Simulation summary

Calculations on orthorhombic Al₃Au₃ScZr₂ [Amm2, No. 38] with rSCAN yield an average DOS within approximately ±0.2 eV of the Fermi level of 0.377 states/eV per atom.